Calculated properties

compound  symmetry  case  method  remark  result  observed
SrAu$_2$Ge$_2$  Fmmm  -  r²SCAN  -  a-axis length 6.415 Å; b 6.425 Å; cell parameter along the c axis 10.40 Å; theoretical density 9.709 g/cm^3; ⟨d$_{NN}$⟩ 2.749 Å; mean nearest-neighbour (NN) distance of gold for a coordination number of 4 2.638 Å  SrAu2Ge2 (ThCr2Si2 type, I4/mmm): density = 9.89 g/cm³ (X-ray density, X-ray diffraction)
Au$_2$BiSn  P$\bar{6}$m2  -  r²SCAN  -  volume per atom 24.5 A^3/atom  -
AuSn  -  (10$\bar{1}$0)-cut slab, roughly 12 Å in thickness, outermost Sn sites occupied by Cd  r²SCAN+rVV10+SOC  -  workfunction 4.13 eV  -
BiSbP$_2$O$_{10}$  P$\bar{1}$  -  BLYP  -  orientationally averaged effective hole mass (harmonic average) 2.649 m_0  -
SnGe$_2$Se$_3$  Cm  (010) surface plane, 4.0 Å slab  LDA  doubtful: it includes the strain energy of another functional's geometry  surface energy γ 0.32 J m⁻²  -
Zr3Ga2  P4/mbm  (100) surface, 7.3 Å film  GGA-PBE  -  workfunction 3.31 eV  -
orthorhombic PtSi  Pnma  (010) surface plane, 5.4 Å slab  PBE+rVV10L  -  workfunction 4.87 eV  PtSi (Pnma): work function = 5.4 eV (300 K)
Y3ScPt4Bi4  P-43m  -  r²SCAN  -  volume per atom 24.5 A^3/atom  -
ordered In$_{0.5}$Al$_{0.5}$P$_{0.5}$As$_{0.5}$  R3m  neutral As self-interstitial ($\mathrm{As_{i}}$), simulation box of 32 atoms  r²SCAN+D3(BJ)-ATM  doubtful  net μ$_{spin}$ per cell 0.104 Bohr magnetons; highest spin moment of any atom 0.023 Bohr magnetons  -
NbVP$_2$  Imm2  -  GGA-PBE  doubtful  density of states N(E) averaged over approximately E$_F$ ± 0.2 eV 0.238 states/eV per atom  -
InGa2AlP4  Amm2  -  GGA-PBEsol  -  volume per atom 21.4 A^3/atom  -
NdCo2Ge2(101) slab  I4/mmm  7.3 Å thick film  GGA-PBEsol  not the ground state  magnetization M 0.67 Bohr magnetons per atom  -
ferroelectric orthorhombic ZrO$_2$  -  (100) surface plane, 5.3 Å slab  GGA-PBEsol  doubtful: the cells may differ in a second way, such as a distortion that only some of them made, so their differences needn't come from the stated change  ionisation energy 7.36 eV  -
WSSe  P$\bar{3}$m1  ultrathin sheet, 2 layers thick  r²SCAN+D3(BJ)  -  ionisation energy 4.73 eV  -
HfMoN$_2$  P$\bar{6}$m2  -  GGA-PBEsol  -  density of states N(E) averaged over approximately E$_F$ ± 0.2 eV 0.445 states/eV per atom; average electron speed at the Fermi level 4.519 10⁵ m/s  -
Ca$_4$As$_2$Se  P$\bar{6}$m2  -  SevenNet-0 (machine-learned potential)  -  volume per atom 31.0 A^3/atom  -
Fe2Co4Ni  C2/m  (100) surface, 5.0 Å film  MEAM (force field)  -  surface energy γ 2.26 J m⁻²  -
TaWMo$_2$Si$_8$  Pmmm  In replacing Si ($\mathrm{In_{Si}}$) (next to 4 Mo, 5 Si and 1 Ta), 6.25% In substitution  GGA-PBEsol  -  density of states N(E) averaged over approximately E$_F$ ± 0.4 eV 0.257 states/eV per atom  -
ordered PbS$_{0.5}$Te$_{0.5}$  R$\bar{3}$m  (11$\bar{2}$0) surface plane, 6.7 Å slab  r²SCAN  doubtful: the gap is so narrow that the bands may be crossed or inverted  calculated bandgap energy 0.07 eV  -
HfReS$_2$Te$_2$  Imm2  (110) surface plane, 10.5 Å slab  WC  -  ionisation energy 4.59 eV  -
NiPt$_2$Pd$_3$Si$_3$  Amm2  -  GGA-PBEsol  -  mean nearest-neighbour (NN) distance of nickel for a coordination number of 4 2.349 Å  -
ordered AlAs$_{0.5}$Sb$_{0.5}$  R3m  (11$\bar{2}$0) surface plane, 8.5 Å slab  GGA-PBEsol  -  ionisation energy 4.97 eV  -
wurtzite AlSb  -  (10$\bar{1}$0) surface plane, 11.3 Å slab  HSE06@PBE  -  calculated direct gap E$_g$,dir 1.631 eV  bulk AlSb (zincblende, F-43m): smallest direct gap = 2.3 eV (295 K, critical point E0, electroreflectance)
InGaAlAs$_3$  -  (010)-cut slab, ~10 Å slab cut parallel to the {100} planes of the tetragonal parent structure  HSE06@PBE  -  ionisation energy 5.32 eV  -